Calculated properties

compound; symmetry; case; experiment; functional; remark; result
AlGaIn4As6; P3m1; silicon incorporated on the indium sublattice (SiIn) (site 3 of 4), substituted fraction x = 1/12; -; DFT-LDA; -; "a 4.163 Å; c lattice constant 20.25 Å; average nearest-neighbor distance at the 4-coordinate dopant site 2.391 Å; ΔV_atom/V_atom -0.952 %"
SnHfSe4; C2/m; -; -; PBE+D3(BJ); -; average spacing between adjacent layers 6.013 Å
TaS2; -; sheet; -; r²SCAN; -; E_vac − E_F 6.03 eV
SnSi2Ge3; Cm; phosphorus incorporated on the germanium sublattice (PGe) (site 6 of 6), substituted fraction x = 1/18; -; r²SCAN+rVV10; doubtful; substitutional energy 0.52 eV
MnP2GeSe6; C2; sheet, 1 layer; -; DFT-LDA; -; maximum site-projected spin moment 4.245 μB
Fe2BiAlO6; R3; lead incorporated on the bismuth sublattice (PbBi), substituted fraction x = 1/4; -; GGA-PBEsol; -; "a 5.169 Å; c lattice constant 13.97 Å; average nearest-neighbor distance at the 6-coordinate dopant site 2.501 Å; ΔV_atom/V_atom -0.362 %"
wurtzite ZnS; -; (10-10) surface plane, 6.6-Å-thick slab; bulk ZnS (2H, P63mc): band gap 3.91 eV (2 K, gap at Gamma); HSE06@PBE; -; calculated minimum direct band gap 3.579 eV
ZnSnBr6; R3; -; -; PBE+D3; -; "Voigt–Reuss–Hill shear modulus 9.69 GPa; modulus of elasticity (Hill average) 24.71 GPa; C11 42.97 GPa; C12 17.88 GPa; C13 6.10 GPa"
HfTe3; P21/m; 2D sheet, 3 monolayers; -; PBE+D3(BJ); -; density of states within about 0.2 eV of the Fermi energy 0.323 states/eV per atom
Ni2CoPtSi4; Pm; -; -; GGA-PBEsol; -; density of states within about 0.4 eV of the Fermi energy 0.289 states/eV per atom
ordered In0.5Al0.5N; R3m; carbon incorporated on the nitrogen sublattice (CN) (next to 1 Al and 3 In), substituted fraction x = 1/14; -; DFT-LDA; doubtful: it includes the strain energy of another functional's geometry; substitutional energy 4.25 eV
CuBa; P63/mmc; palladium incorporated on the copper sublattice (PdCu) (site 2 of 2), doped with 6.25% palladium; -; GGA-PBE; -; "a 4.496 Å; c lattice constant 16.52 Å; average nearest-neighbor distance at the 3-coordinate dopant site 2.658 Å; ΔV_atom/V_atom 0.069 %"
Sn2V; Fddd; (010) surface plane, 4.7-Å-thick slab; -; GGA-PBE; -; "mean distance to the closest neighbouring atom 2.588 Å; slab thickness between the outermost nuclei 3.188 Å; closest atom–atom distance 2.216 Å"
ordered CdSe0.5Te0.5; P-4m2; arsenic incorporated on the tellurium sublattice (AsTe), (001)-oriented, in-plane biaxial strain of -2.4%, 1 of 8 sites doped; -; SCAN; -; "calculated largest energy gap near the Fermi level 0.676 eV; calculated highest occupied to lowest unoccupied eigenvalue gap 0.000 eV"
Ge2SbGaTe5; P3m1; -; -; rVV10; -; atomic volume 30.0 A^3/atom
ordered Mg0.5Cd0.5F2; Cmmm; (100) surface plane, 13.9-Å-thick slab; -; HSE06@PBE; -; calculated minimum direct band gap 5.189 eV